Simulation summary

SnGeSi₄O₁₂ in C2, at 8 GPa; PBEsol; longest distance from Si to its first shell of neighbours 1.640 Å; change in volume -16.24 %
Si₄GeSn₃ in Cm, +2% uniaxial strain along [100]; r2SCAN; longest distance from Si to its first shell of neighbours 2.605 Å; mean transverse strain -0.443 %